Simulation summary

At the r2SCAN+rVV10 on rescaled r2SCAN geometries level, the bound He–vacancy pair, with the vacancy on the Al site, in Ti2AlC (space group P6_3/mmc) (He coordinated by 3 Ti, vacancy formation energy included, He referenced to He gas and removed Al to elemental Al) (remark: not checked against measurements) shows a solution energy E_sol excluding zero-point energy of 3.78 eV and a solution energy including r2SCAN zero-point energy of 3.83 eV.
According to HSE06, the C_O-Nb_Zr complex in monoclinic ZrO2 (space group P2_1/c) (lowest-energy structure taken separately for each charge) (remark: its two charges lie on unlike sites or axes; not checked against measurements) has a trap level Et − Ev (3+/-) of 2.75 eV, a ∂(ε(+3/-1) − E_VBM)/∂P of -2 meV/GPa and a rate of change with pressure of EC − ET for the (+3/-1) level of -2 meV/GPa.
At the RPBE on rescaled r2SCAN geometries level, the bound C–vacancy pair, with the vacancy on the Al site, in PtAl2 (space group Fm-3m) (remark: not checked against measurements; the lowest interstitial has a host atom off its site, which may take a high barrier to reach; in the undisturbed crystal it would dissolve less, bind to vacancies more strongly and perhaps move faster) shows a log10 of the vacancy concentration per host atom required to trap 50% of the C at 100 °C of -7.3, a log10 of the vacancy concentration per host atom required to trap 50% of the C at 400 °C of -3.9 and a log10 of the vacancy concentration per host atom required to trap 50% of the C at 800 °C of -2.3.
According to RPBE, RhAl (CsCl prototype), Σ5 (310)[001] symmetric tilt GB, Ag on Al site (0.84 nm² per solute atom) (remark: not checked against measurements) has a free-surface minus interface segregation energy per solute atom (Rice-Wang, negative = embrittling), with the most stable site on either fracture surface of -0.54 eV.
At the HSE06 level, the Si_Al-V_O complex in θ-Al2O3 (space group C2/m) (charge 0, spin 1/2, on the Al site with 4 O at a mean 1.77 Å and the O site with 3 Al at a mean 1.79 Å, about C1 symmetry, nucleus: O with 3 Al at 1.76 to 1.86 Å, 3.36 Å from the atom with the most spin) shows a ¹⁷O HFC principal value Aii (lowest in magnitude) of -30.7 MHz, a ¹⁷O HFC principal value Aii (second largest in magnitude) of -31.2 MHz, a ¹⁷O A-tensor eigenvalue of largest magnitude of -38.9 MHz and a core contribution to the ¹⁷O Fermi contact term of 1.26 MHz.
At the r²SCAN level, vacancy-assisted Hf migration in Ta2N (space group P-31m) (on the Ta sublattice, in a pair with one Ta vacancy) shows a QTAIM charge of Hf in the ground-state configuration of 1.43 e, a Hf magnetic moment in the lowest-energy configuration of 0 μB, a relaxation volume Ω_rel of the lowest-energy state of -1.7 Å3 and a minimum Hf-N distance in the ground state of 2.19 angstrom.
At the RPBE on rescaled r2SCAN geometries level, the H-N interstitial pair in Ru (space group P6_3/mmc) (supercell: 96 sites, separation: 2.42 Å, shared host neighbors: 3, Ru neighbors: 6 for H, 6 for N) (remark: not checked against measurements) shows a binding energy (positive for attraction) of -0.109 eV.
According to rev-vdW-DF2//r2SCAN+rVV10, the reaction SiH2CH3* → SiH(CH3)* + H* (decomposition of an adsorbed fragment; the group's H moves to a surface Ge atom that is three or more bonds from its site, and its Si atom bonds to a surface Ge atom that is two bonds from its site) at the two atoms of one dimer (Ge-SiH2CH3 and Ge-H) on otherwise clean Si(001)-2×1, with its top layer of Ge (2.36 nm² cell) (remark: not checked against measurements; the reference surface relaxed to a lower form) has a reaction energy to the product at the most stable site found of -0.12 eV.
According to LDA, rock-salt BaO with 4 Ca for Ba in 16 formula units (one quasi-random cell, stress-free) (remark: not checked against measurements) has a ΔE_mix vs. 0.75 BaO + 0.25 CaO, both rock salt of 139.6 meV per formula unit.
According to HISS, the Al_Hf-Al_Hf complex in monoclinic HfO2 (N↑ − N↓ equivalent to 1 μB at q = -1 and 0 μB at q = -2, higher-lying local minimum at q = -1) (remark: one charge is never the lowest (negative U); such values missed their lab check) has a vertical photoluminescence energy for electron capture at charge -1 of 3.52 eV and a vertical photoionization energy for electron emission from charge state -2 of 6.31 eV.
At the HSE06 level, the N_O-N_O complex in rutile GeO2 (space group P4_2/mnm) (lowest-energy structure taken separately for each charge) (remark: the supercell may bias an open shell's anisotropy; its two charges lie on unlike sites or axes; not checked against measurements) shows an ε(0/-1) − E_VBM at ΔV/V = -1.5% (hydrostatic) of 2.169 eV, an ε(0/-1) − E_VBM at ΔV/V = +1.5% (hydrostatic) of 2.135 eV, a Fermi level above EV at which the stable charge state changes between 0 and -1, with -2% biaxial strain in the (001) plane of 2.198 eV, a Fermi level above EV at which the stable charge state changes between 0 and -1, with +2% biaxial strain in the (001) plane of 2.093 eV, a CTL (0/-1) from the valence band edge at -1% strain, [100] uniaxial loading, most favourable orientation of 2.166 eV and a CTL (0/-1) from the valence band edge at +1% strain, [100] uniaxial loading, most favourable orientation of 2.152 eV.
According to RPBE//rev-vdW-DF2, Ir(Me-amd)(CO)2 adsorbed on Ir(111) precovered with 23.0 B per nm² (1.61 nm² cell, Me-amd: N,N'-dimethylacetamidinate) (remark: the same calculation in rev-vdW-DF2 missed its lab check on clean surfaces; the layer has a lower arrangement that the search missed; the search may have missed a lower arrangement of the layer) has an adsorption energy (negative values indicate binding) of -1.32 eV.